formula, symmetry, system, theory, remark, net magnetic moment [μB/atom]
cadmium oxide, -, "film with its surfaces parallel to the (001) planes, around 7 angstroms thick, outermost cadmium swapped out for copper", revPBE, "doubtful: a missing or small moment may come from starting with too little spin, or none", 0.00
L12 Ni3Pd (111) surface, No. 221, slab thickness = 8.4 Å, DFT-LDA, -, 0.57